Within optB88-vdW, the (0001) face of Rh2O3 in R-3c, No. 167 (9.2 Å slab) is found to have a valence band maximum below the vacuum level of 5.29 eV.
anti-bixbyite Mg3P2 was studied in DFT (PBE), where its ΔEf equals -0.69 eV per atom. As measured, it has a formation enthalpy of -466 kJ/mol (cubic).